PBE0-D3(BJ) run on gas-phase reaction AsCl2Br → AsCl2 + Br finished: d(As-Br) to the leaving ligand in the reactant = 2.329 Å, cumulative Wiberg-Mayer bond order of the leaving ligand to the remaining fragment = 0.96, relaxed force constant of the dissociating bond = 189 N/m, q_Bader(LG), reactant (LG = leaving group) = -0.36 e, electronic bond dissociation energy without fragment relaxation = 269 kJ/mol